crystal	space group	system	method	result
Al1 Ga1 Sb2	P3m1	(11-20)-oriented surface, 8.8 Å thin film	PBE	ionization potential (IP) 4.90 eV
Al2 As2 Ga1 P1	P3m1	As_Al (q = 0) (next to 3 As and 1 P), pure-element reservoirs, 24-atom supercell	r²SCAN+D4	defect formation enthalpy ΔH_f 2.82 eV
rutile germania	-	(001)-oriented surface, 7.2 Å thin film	r2SCAN	ionization potential (IP) 7.32 eV
Ni3 Pt1	C2/m	(100)-oriented surface, 8.5 Å thin film	EAM (force field)	surface formation energy 2.25 J m⁻²